First-principles data

r2SCAN predicts that Fe2Pd3CuAl6 (P4/mmm) has a volume of 13.2 Å³/atom. r2SCAN+rVV10 gives MgPdInSb3 (P3m1) a volume of 26.7 Å³/atom. r2SCAN+rVV10 gives Sc2Si2N4Se (Pbca) a volume of 13.4 Å³/atom. r2SCAN gives BiAlO3 (Pna21) a volume of 15.0 Å³/atom.